Simulation summary

With DFT (PBE), we obtain for Sn2Ti2YSb (P4mm) (P = 2 GPa) a volume of 24.2 Å³/atom.